First-principles data

Gd6FeBi2 (P-62m), (21-30) surface by r²SCAN -> surface energy 0.90 J/m²
tetragonal CdAg$_2$GeSe$_4$ (1 0 3) (I$\bar{4}$) by r²SCAN -> surface energy 0.40 J/m²
tetragonal Ni$_4$HfAs$_2$ (2 1 1) (P4$_2$/mnm), NSP calculation by r²SCAN -> surface energy 1.46 J/m²
cubic SnCa$_6$O$_8$ (2 1 0) (Fm$\bar{3}$m) by r²SCAN -> surface energy 1.29 J/m²
trigonal ordered Ga$_{0.5}$Al$_{0.5}$N (10$\bar{1}$0) (P3m1) by r2SCAN+rVV10 -> surface energy 2.33 J/m²
BiTa7O19 (P-6c2), (10-11) surface by r²SCAN -> surface energy 1.22 J/m²
rhombohedral Zn$_2$Th$_2$Te (0001) (R$\bar{3}$m) by r2SCAN+rVV10 -> surface energy 1.22 J/m²
PbPr2Se4 (I-42d), (100) surface by r2SCAN+rVV10 (remark: may be polar) -> surface energy 0.81 J/m²